DFT results

- monoclinic PtSrBaBr (space group P21/m): HSE06 density of states within about 0.2 eV of the Fermi energy 0.298 states/eV per atom, modulus of rigidity (Hill average) 12.50 GPa, VRH-averaged elastic modulus E 32.87 GPa, ν_VRH 0.315, longitudinal wave velocity of the polycrystalline aggregate 2.715 km s⁻¹, vt (polycrystal) 1.411 km s⁻¹
- tetragonal TiHf2Sb (space group P4/mmm): PBEsol+SOC density of states within about 0.2 eV of the Fermi energy 1.255 states/eV per atom, max. atomic spin moment ms 0.274 Bohr magnetons, highest atom-resolved orbital moment mL in absolute value 0.041 Bohr magnetons
- RhPtZnGa (space group Pmmm): r2SCAN density of states within about 0.2 eV of the Fermi energy 0.232 states/eV per atom, unscreened plasma energy averaged over polarisation directions 5.018 eV, orientationally averaged ρλ figure of merit 16.78 10⁻¹⁶ Ω m²
- TaPtGe (space group P21/m), on the lattice of VPtGe: BEEF-vdW density of states within about 0.2 eV of the Fermi energy 0.352 states/eV per atom
- monoclinic Au2BaSiTe3Se (space group Cm), at the lattice parameters of BaAg2SiTe3Se: LDA density of states within about 0.2 eV of the Fermi energy 0.054 states/eV per atom
- cubic PtNiTa6 (space group Pm-3): MS1 density of states within about 0.2 eV of the Fermi energy 0.954 states/eV per atom
- tetragonal GaFe7 (space group I4/mmm): PBEsol density of states within about 0.2 eV of the Fermi energy 1.023 states/eV per atom, DOS spin polarization near EF 0.31 %, modulus of rigidity (Hill average) 83.58 GPa, VRH-averaged elastic modulus E 211.9 GPa, elastic modulus C11 296.1 GPa, elastic modulus C13 137.9 GPa
- tetragonal Hf2GeAs3 (space group P-4m2): PBEsol density of states within about 0.2 eV of the Fermi energy 0.319 states/eV per atom, unscreened plasma energy averaged over polarisation directions 4.119 eV, intraband plasma frequency ωp (E ∥ ab) 4.760 eV, Drude ħω_p (c-axis component) 2.359 eV, orientationally averaged ρλ figure of merit 19.05 10⁻¹⁶ Ω m², (ρλ)_ab 15.24 10⁻¹⁶ Ω m²
- orthorhombic Pt2Ta (space group Cmcm), +1.5% strain along the [100] axis, no transverse cell relaxation: PBEsol density of states within about 0.2 eV of the Fermi energy 0.445 states/eV per atom, E_strained − E_unstrained 5.219 meV/atom, tension-positive uniaxial stress 6.813 GPa
- Nb2RuAl3 (space group R-3m): HISS density of states within about 0.2 eV of the Fermi energy 0.590 states/eV per atom
- ZrCoGe2 (space group P4/nmm): LDA density of states within about 0.2 eV of the Fermi energy 0.547 states/eV per atom
- rhombohedral SnMgTe2 (space group R-3m): BEEF-vdW density of states within about 0.2 eV of the Fermi energy 0.016 states/eV per atom
- orthorhombic GaZn4Si (space group Pmmm), at the lattice parameters of Zn4GaAl: r2SCAN+SOC density of states within about 0.2 eV of the Fermi energy 0.291 states/eV per atom
- TaNb2Ru2N5 (space group P3m1): BEEF-vdW density of states within about 0.2 eV of the Fermi energy 0.851 states/eV per atom
- orthorhombic Al4N3As (space group Pmm2): HSE12s density of states within about 0.2 eV of the Fermi energy 0.093 states/eV per atom
- tetragonal Rh2LaB2P (space group I4/mmm): r2SCAN+D3(BJ)-ATM density of states within about 0.2 eV of the Fermi energy 0.087 states/eV per atom